Simulation summary

According to PBEsol + non-self-consistent spin-orbit coupling on rescaled r2SCAN geometries, a suspended (10-10)-oriented film, 1.26 nm in thickness, of tungsten carbide (P-6m2, #187) (10-atomic-layer slab, asymmetrically terminated, topmost layer C, 300 K, J ∥ [1-210]) (remark: not checked against measurements; functionals differ widely on its moments) has a width-normalized ballistic conductance at ΔEF = -0.2 eV of 13.7 G₀/nm, a width-normalized ballistic conductance at ΔEF = -0.1 eV of 13.0 G₀/nm, a width-normalized ballistic conductance at ΔEF = +0.1 eV of 10.7 G₀/nm and a width-normalized ballistic conductance at ΔEF = +0.2 eV of 9.13 G₀/nm.
At the rev-vdW-DF2 level, a 4-atom Ta cluster on monolayer h-BN (unreacted with the surface) (remark: the same calculation in r2SCAN+rVV10 missed its lab check) shows an energy of the heaped or upright form less the flat-lying form of -0.03 eV.
At the detailed balance with unit sticking on optB88-vdW//rev-vdW-DF2 level, Al(N(CH3)2)Cl2 adsorbed on Al/Ir-terminated IrAl(110) (remark: the same calculation in rev-vdW-DF2 missed its lab check on binding energies) shows a log10 k_des (s⁻¹) at 200 °C of -8.6, a log10 k_des (s⁻¹) at 300 °C of -3.9 and a log10 k_des (s⁻¹) at 400 °C of -0.7.
At the r2SCAN+rVV10 level, a surface Al atom (bonded to H and 3 O; 0.6 Å above the adsorbate-free surface's top heavy atom) beside reacted AlHMe2 (split into CH3Al (on O), H (on Al) and CH3 (on Al)) on clean α-Al2O3(0001) surface (adsorbed at a surface density of 0.73 × 10¹⁴ per cm²) (remark: other products may be lower) shows a d(Al–H) of 1.59 angstrom, a length of the shortest aluminum–oxygen bond of 1.73 angstrom and a length of the longest aluminum–oxygen bond of 1.88 angstrom.
At the ωB97M-V/SMD//B3LYP-D4 with no outer waters level, aqueous [MoO(HO2)(O2)2(H2O)]⁻ (roughly pentagonal bipyramidal, singlet, ligand bound by 5 O, protonated at O; ligand, in any protonation state: peroxide) shows an orbital energy of the HOMO of -9.520 eV, a lowest virtual orbital energy εL (possibly a diffuse state) of 0.569 eV, a continuum-model energy of solvation of -290.5 kJ mol⁻¹ and a dipole moment relative to the centre of mass of 6.90 D.
At the harmonic transition-state theory on optB88-vdW//rev-vdW-DF2 level, the dissociation of SiBr2I* into SiBrI* and Br* on the Si-terminated HfSi(210) surface (lattice parameters b < c < a) (remark: the same calculation in rev-vdW-DF2 missed its lab check on barriers) shows a log10(k1/s⁻¹), forward step, T = 200 °C of 12.0, a log10(k1/s⁻¹), forward step, T = 300 °C of 12.1, a log10(k1/s⁻¹), forward step, T = 400 °C of 12.2 and a log10 of the reverse rate constant in s⁻¹ at 300 °C, per site at unit coverages of 7.8.
According to transition-state theory on r2SCAN+rVV10, the reaction Si-O + H2O → Si-OH + H-O of one molecule with one Si-O bond in MgSiO3 (amorphous) (for cleavage of one typical 1.61 Å bond between the Si under attack (bound to 4 O) and the departing O (bound to 1 Si and 3 Mg, at 82°, 99° and 113° to that bond)) (remark: not checked against measurements; a learned potential made the glass; other bonds change too; may be several orders of magnitude too high; the search is unsure in glasses with a metal; includes the molecule's move from another atom, where it may react more easily; the attacked bond doesn't fully break; no tunnelling or back reaction) has a log₁₀ of the elementary-step rate constant in s⁻¹ once the molecule has reached the bond, at 25 °C of -9.2.
According to r2SCAN-D4//ωB97X-D3(BJ), the gas-phase dissociative electron attachment e⁻ + n-C3F7OCF=CF2 → CF2CFOCF2CF2⁻ + CF3 (parent molecule: perfluoro(propyl vinyl ether)) (remark: not checked against measurements) has a thermochemical threshold at 0 K of 1.80 eV.
At the r2SCAN+rVV10 level, an Mo adatom on a free-standing 1H-MoS2 monolayer with a single top-side S vacancy, biaxially stretched by 2% (remark: this method missed its lab check) shows an E_ads at the most favorable site, referenced to the isolated atom, positive for binding of 3.85 eV, an energy of the Mo atom at its global minimum site, bulk Mo as reference of 2.15 eV and a lowest-energy-site energy with respect to an adatom on the pristine monolayer of -2.43 eV.
At the r2SCAN meta-GGA level, a Ga atom (neighbours O at 1.79, 1.84, 1.92 and 1.95 Å; nearest metal Zn at 2.73 Å; 2.45 Å from the defect) at interstitial H (charge +1; as a hydroxyl; nearest metals Ga at 2.5 Å, Zn at 2.6 Å, Zn at 2.6 Å, Ga at 2.7 Å and In at 2.7 Å) in amorphous In-Ga-Zn oxide (In:Ga:Zn = 1:1:2) (remark: such values missed their lab check; a learned potential made the glass) shows a C_Q (e²qQ/h) of ⁷¹Ga of -27.5 MHz and a ηQ of 0.80.
According to ωB97M-V//PBE0-D3(BJ), the gas-phase reaction ZnHCl → ZnCl + H has a BDE at 298 K of 337.7 kJ mol⁻¹, a ΔG_rxn at 298 K and 1 bar of 303 kJ mol⁻¹, a ΔG_rxn at 500 K and 1 bar of 280 kJ mol⁻¹ and a ΔG_rxn at 700 K and 1 bar of 256 kJ mol⁻¹.
According to RPBE//r2SCAN+rVV10, an inhibitor layer of butyl(dimethylamino)dimethylsilane (bound by SiMe2(nBu)(NMe2) → SiC8H20N* + ½ H2) on bare Mo(110) slab (slab cell with a surface area of 1.54 nm²) (remark: r2SCAN+rVV10 missed its lab check on layers' densities and losses) has a reaction energy per additional molecule on increasing the coverage from 0 to 0.7 nm⁻² of 0.48 eV, a reaction energy per additional molecule on increasing the coverage from 0.7 to 1.3 nm⁻² of 0.88 eV and a reaction energy per additional molecule on increasing the coverage from 1.3 to 2 nm⁻² of 1.73 eV.
According to rev-vdW-DF2, CH3CH2C(O)CHCHCHCH_ads on cobalt (0001) has a shortest C–Co bond length between adsorbate and surface of 1.92 angstrom, a shortest O–Co bond length between adsorbate and surface of 2.01 angstrom, a longest carbon-carbon bond length in the adsorbate of 1.52 angstrom and a d_C–O of the adsorbed species of 1.35 angstrom.
At the r2SCAN meta-GGA level, the (Mg_Al + O_N) complex in wurtzite aluminum nitride (P63mc, #186) (net charge 0 e) (remark: such values missed their lab check) shows an initial-state EB(defective) − EB(pristine) for N 1s, averaged over 2 atoms 3.9 Å from the defect center of 0.15 eV.
At the LAK on r2SCAN geometries level, an H atom (neighbours Zn at 1.74 Å (which has 3 O), In at 2.32 Å (5 O), In at 2.37 Å (5 O); nearest O at 2.50 and 2.64 Å) at interstitial H (charge -1; as H on metal; nearest metals Zn at 1.7 Å, In at 2.3 Å, In at 2.4 Å, In at 2.5 Å and In at 3.0 Å) in In-Ga-Zn oxide (amorphous, 4:1:1 metal atomic ratio) (remark: such values missed their lab check, which had only other elements; a learned potential made the glass; usually not the lowest form at this charge; includes a lasting rearrangement of the glass) shows a ²H C_Q of 0.032 MHz and a ηQ of 0.15.
At the transition-state theory with Eckart tunneling on CCSD(T)//ωB97X-D3(BJ) level, the gas-phase reaction between SiH3N(CH3)2 and CH3 yielding SiH2N(CH3)2 and CH4 by abstraction (remark: this method's rates of abstraction were about tenfold off measurements) shows a common logarithm of the high-pressure limiting rate coefficient in cm³ molecule⁻¹ s⁻¹ at 100 °C of -17.2, a common logarithm of the high-pressure limiting rate coefficient in cm³ molecule⁻¹ s⁻¹ at 200 °C of -16.3, a common logarithm of the high-pressure limiting rate coefficient in cm³ molecule⁻¹ s⁻¹ at 300 °C of -15.6 and a common logarithm of the high-pressure limiting rate coefficient in cm³ molecule⁻¹ s⁻¹ at 400 °C of -15.0.
At the HSE06 hybrid DFT level, a Ti_i center in beta-silicon nitride (charge 0, spin 1, about Ci symmetry, nucleus: Si with 4 N at 1.72 to 1.76 Å, 2.8 Å from the atom with the most spin, mean of 2 alike) (remark: this charge is never the stable one; the isotropic part lacks core polarization) shows a ²⁹Si principal hyperfine coupling constant (smallest in magnitude) of 1.76 MHz, a median-magnitude eigenvalue of A(²⁹Si) of 4.84 MHz and a silicon-29 hyperfine interaction along the principal axis of strongest coupling of 5.26 MHz.
At the optB88-vdW//rev-vdW-DF2 level, the reaction Ir(C2H4)(acac)* → Ir(acac)* + C2H4* on Ir(111) (acac: acetylacetonate) (remark: this method puts whole depositions too far uphill) shows a surface reaction energy ΔE, each adsorbate in its own cell of 0.14 eV.
According to transition-state theory on HSE06-D3(BJ)//r2SCAN+rVV10, isopropoxodimethylaluminium adsorbed on native copper oxide modeled as Cu2O(100) with 5.6 bridging OH nm⁻² (slab cell with a surface area of 1.43 nm²) (remark: not checked against measurements; includes a rearrangement of the surface) has a molecular desorption activation energy from the local Arrhenius slope at 250 °C of 1.77 eV, a decadic logarithm of the molecular desorption rate constant in s⁻¹ at 150 °C of -1.1, a decadic logarithm of the molecular desorption rate constant in s⁻¹ at 250 °C of 3.0, a decadic logarithm of the molecular desorption rate constant in s⁻¹ at 350 °C of 5.7 and a decadic logarithm of the molecular desorption rate constant in s⁻¹ at 450 °C of 7.6.
According to PBEsol on r2SCAN geometries, Se on Sb's site at the coherent twin boundary on (111) in GaSb (F-43m) (a rotation twin, charge +1) (remark: not checked against measurements) has a dopant segregation energy at the site closest to the fault plane, taken from the side of the polar fault with the lower dopant energy, negative values meaning segregation is favored of -0.018 eV.
At the ωB97M(2)//PBE0-D3(BJ) level, the gas-phase reaction RhCl3 → RhCl2 + Cl (remark: not checked against measurements; a ground state's spin is unsure) shows a BDE at 298 K of 212.4 kJ mol⁻¹.
At the HSE06 hybrid DFT level, a F_i center in zinc-blende gallium phosphide (F-43m, #216) (at the global minimum of its migration energy profile) (remark: not checked against measurements) shows a principal value of the isotropic elastic dipole tensor, P, for q = -1 and EF = E_VBM (positive = expansive) of 3.5 eV.
According to transition-state theory on RPBE with PBEsol's prefactor, a single Rh adatom on the Rh_0.75Bi_0.25 surface alloy on Rh(111) (alloyed in the top layer only) (remark: not checked against measurements; the added element's arrangement is assumed; the prefactor is assumed, and may be tenfold off) has a rate per path of the adatom exchange mechanism with a surface-layer atom at 25 °C of 170 s⁻¹, a rate per path of the adatom exchange mechanism with a surface-layer atom at 100 °C of 15000 s⁻¹, a rate per path of the adatom exchange mechanism with a surface-layer atom at 250 °C of 2.6e+06 s⁻¹ and a rate per path of the adatom exchange mechanism with a surface-layer atom at 400 °C of 4.4e+07 s⁻¹.
According to ωB97M-V/SMD//B3LYP-D4, the first transition state in the aqueous cleavage of the Ge-O bond of Ge(OH)2F-OSiH3 (a cluster model of SiGe's oxide) by H2O2 (keeping its O-O bond) (3 further explicit waters, etchant at 1 mol/L, associative path; at this point: Ge-O forms and H transfer) has a Wiberg bond order (WBO) of the germanium–oxygen bond to the leaving group of 0.68, an IAO charge on the central Ge atom of 1.77 e, a leaving-oxygen IAO charge of -0.97 e and a Wiberg index for the partially formed Ge-O bond of 0.39.
At the PBEsol + Boltzmann transport with a constant relaxation time level, SnCuNi2 (Fm-3m, #225) (at the r2SCAN equilibrium geometry) (remark: the same calculation in r2SCAN missed its lab check on Hall coefficients for a constant mean free path; the lattice has imaginary phonons at 295 K in one or more functionals) shows an ordinary Hall coefficient R0 in the weak-field limit at 295 K (negative for electron-like carriers) of 0.272 ×10⁻¹⁰ m³/C.
According to LAK on r2SCAN geometries, a Ga atom (bonded to 4 O; 3.81 Å from the defect) at an O vacancy holding two H (charge +2; as one H on metal and a hydroxyl; the missing O was bonded to 3 In and 1 Zn; nearest metals In at 2.0 Å, In at 2.3 Å, In at 2.4 Å, Zn at 2.4 Å and Zn at 3.0 Å) in a-InGaZnO4 (remark: such values missed their lab check; a learned potential made the glass) has a C_Q (e²qQ/h) of ⁷¹Ga of -13.7 MHz.
According to r2SCAN+rVV10, a proton bound to O at the head-to-tail 90° domain wall on (011) in polar orthorhombic (Pca21) HfO2 (a twin that exchanges b and c, by the operation (a,c,b), charge +1, defect at (0.25, 0.75, 0.75) of the non-polar parent's cell, 3-fold O site, one defect per 74 Å² of wall) (remark: not checked against measurements; the periodic cell distorts the wall's potential step; uncorrected for its images' field, which can attract the wall) has an abs(E_domain 1 − E_domain 2) of the defect of 0.000 eV.
According to transition-state theory on r2SCAN+rVV10, tetrakis(dimethylamido)zirconium adsorbed on a full inhibitor layer of bis(dimethylamino)dimethylsilane (bound by SiMe2(NMe2)2 → SiC4H12N* + C2H6N*; 1.3 per nm²), less one molecule per cell, on bare W(110) (1.48 nm² cell, gas at 10 Pa) (remark: not checked against measurements; its electronic state is in doubt; with estimated vibrations) has a log₁₀ of the equilibrium fractional surface coverage of the undissociated molecule at 250 °C, reactions excluded of 0.0.
At the PBE0-D3(BJ)/SMD//B3LYP-D4 level, OH⁻-induced Si–Si cleavage of SiH(SiH3)2-SiH3 in water (cluster model for Si) (3 additional explicit water molecules, 1 M etchant, associative mechanism) (remark: this method missed its lab check) shows a Gibbs free energy of activation ΔG‡ at 25 °C for the greatest climb from the reactants or any previously reached minimum of 69.3 kJ mol⁻¹ and a decadic logarithm of the Eyring–Polanyi rate per bond in s⁻¹ at 25 °C with etchant at 1 mol dm⁻³ of 0.7.
At the r2SCAN meta-GGA level, silicon carbide (P63mc, #186) (4H, tensile loading ∥ [10-11], uniaxial stress state) shows a min. phonon freq. (17.5% tensile strain, small-supercell q-points, excl. Γ acoustic modes, imaginary if < 0) of 4.50 THz.
At the r2SCAN-D4//ωB97X-D3(BJ) level, the gas-phase ion-pair formation e⁻ + CF3CF2CHF2 → n-C3F7⁺ + H⁻ + e⁻ (parent molecule: 1,1,1,2,2,3,3-heptafluoropropane) (remark: not checked against measurements) shows a thermochemical threshold at 0 K of 12.59 eV.
According to DFT (PBEsol), (Mg, Hf)-codoped w-GaN with Mg on 8.33% and Hf on 8.33% of cation sites ((0001) growth plane, 0% biaxial strain, one quasi-random Ga40Mg4Hf4N48 simulation cell, free of domain walls) (remark: not checked against measurements) has a 33 component of the piezoelectric stress tensor e of 1.23 C m⁻², a 31 component of the piezoelectric stress tensor e of -0.49 C m⁻², a 15 component of the piezoelectric stress tensor e of -0.29 C m⁻² and an e31,f of -0.90 C m⁻².